First-principles data

Within PET-OMAD-S (machine-learned potential), an atomically thin sheet of Tl$_5$InI$_6$ is found to have a mixing enthalpy ΔH$_{mix}$ with respect to InI and TlI in the same 2D structure of -0.856 meV/atom.
A sheet of TlIn2I3 was studied in PBEsol (remark: doubtful: it includes the strain energy of another functional's geometry), where its mixing enthalpy ΔH$_{mix}$ with respect to InI and TlI in the same 2D structure equals 0.602 meV/atom.